First-principles data

## FeNiHf2O6 [R3]
DFT (r2SCAN) results
highest spin magnetic moment among all atomic sites: 3.711 μB

## CsCl-type CsI [Pm$\bar{3}$m, No. 221], (110) face, 15.9 Å thick layer
DFT (PBE) results
calculated minimum direct energy gap: 3.521 eV
expt.: bulk CsI (Pm-3m): band gap = 6.2 eV

## Sc$_{2}$Sb$_{2}$SeTe$_{5}$ [Cm, No. 8]
DFT (PBEsol) results
separation of the closest pair of atoms: 2.653 angstrom

## ZrHfAl$_{4}$C$_{5}$ [R3m, No. 160], neutral C vacancy (site 4 of 5), 33-atom supercell
DFT (PBE) results
density of states within about 0.4 eV of the Fermi energy: 0.082 states/eV per atom

## Hg$_{2}$SSe [P3m1, No. 156], (11$\bar{2}$0) face, 8.5 Å thick layer
PET-OMAD-S (machine-learned potential) results
surface energy: 0.2 J m⁻²

## SnSi$_{3}$CGe$_{3}$ [Cm, No. 8], (010) face, 11.4 Å thick layer
DFT (r2SCAN) results
remark: doubtful: it includes the strain energy of another functional's geometry
surface energy: 1.3 J m⁻²

## α-cristobalite-like CO$_{2}$ [P4$_{1}$2$_{1}$2, No. 92], substitutional Sb impurity at the C site, 25% Sb doping
DFT (r2SCAN) results
calculated largest energy gap near the Fermi level: 2.916 eV
calculated E$_{LUMO}$ − E$_{HOMO}$: 0.458 eV

## Co, (0001)-cut slab, thickness ≈ 10 Å, Ni substituted for the outermost Co
DFT (PBEsol) results
WF: 5.1 eV